Computed values

- PtPd3As (C2/m): r2SCAN formation energy -0.29 eV/atom
- ZrW2MoSe8 (Pmm2): GAM (remark: doubtful: it includes the strain energy of another functional's geometry) formation energy -0.22 eV/atom
- CdHg3ZnSe5 (Imm2): PBEsol formation energy -0.36 eV/atom
- Nb2MoWSe8 (Pm): r2SCAN+D3(BJ) formation energy -0.82 eV/atom
- SrReO3 (C2/m): HSE06 (remark: doubtful: it includes the strain energy of another functional's geometry) formation energy -2.16 eV/atom
- HfTeSe4 (P2/m), sheet, 1 layer: LAK (remark: doubtful: it includes the strain energy of another functional's geometry) formation energy -0.64 eV/atom
- Cd5Sn3S8 (Pmm2): LDA (remark: doubtful: it includes the strain energy of another functional's geometry) formation energy -0.55 eV/atom
- CoAuCu4Sn6 (P-3m1): MACE-MPA-0 (machine-learned potential) formation energy -0.05 eV/atom